{"compound": "As-site vacancy near the interface of Al2O3 atop As-terminated In0.5Ga0.5As(001)", "system": "at 6.8 Å into In0.5Ga0.5As off interface 1, the As-terminated In0.5Ga0.5As (001) upper face bordering Al2O3, with bonds to 2 Ga and 2 In", "method": "HISS", "remark": "one site in one model; includes a wider rearrangement of the stack; the same calculation in HSE06 missed its lab check", "effective correlation energy U_eff at charge state -1 [eV]": 0.37}
{"compound": "an O vacancy near the interface of SiO2 on Si(110)", "system": "2.4 Å into the amorphous SiO2 from interface 1, at a site bonded to 2 Si", "method": "HISS", "remark": "one site in one model; not converged with the cell's size; the same calculation in HSE06 missed its lab check", "effective correlation energy U_eff at charge state +1 [eV]": -2.70}
{"compound": "Si dangling bond backed by C_2O in the interface region of SiO2 on the 3C-SiC(001) substrate", "system": "0.7 Å into the 3C-SiC from interface 1", "method": "TASK", "remark": "one site in one model; the same calculation in HSE06 failed its lab check", "effective correlation energy U_eff at charge state 0 [eV]": 1.67}
{"compound": "W substituting for Si near the interface of SiO2 on Si3N4", "system": "layer: amorphous SiO2, distance from interface 2: 1.2 Å, bonded atoms: 1 N + 3 O", "method": "r2SCAN", "remark": "one site in one model; includes a wider rearrangement of the stack; not converged with the cell's size; the same calculation in HSE06 missed its lab check", "effective correlation energy U_eff at charge state -1 [eV]": -0.10}
{"compound": "interstitial O near the a-Al2O3/a-SiO2 interface", "system": "a-SiO2 side, 0.1 Å from interface 2, nearest neighbors 1 Al and 1 O (q = +1), 3 Al (q = -2)", "method": "HISS", "remark": "one site in one model; not converged with the cell's size; the same calculation in HSE06 missed its lab check", "effective correlation energy U_eff at charge state 0 [eV]": 0.73}
{"compound": "N on O's site near the interface of amorphous Al2O3 on amorphous InGa3Zn2O8", "system": "0.7 Å into the amorphous Al2O3 from interface 1, at a site bonded to 3 Al", "method": "r2SCAN", "remark": "one site in one model; includes a wider rearrangement of the stack; not converged with the cell's size; the same calculation in HSE06 missed its lab check", "effective correlation energy U_eff at charge state 0 [eV]": 0.38}
{"compound": "N_O near the a-Al2O3/a-In3GaZn2O8 interface", "system": "layer: amorphous In3GaZn2O8, distance from interface 1: 2.4 Å, bonded atoms: 2 Ga + 1 Zn", "method": "r2SCAN", "remark": "one site in one model; includes a wider rearrangement of the stack; not converged with the cell's size; its depth differs with its charge; the same calculation in HSE06 missed its lab check", "effective correlation energy U_eff at charge state +4 [eV]": -0.21}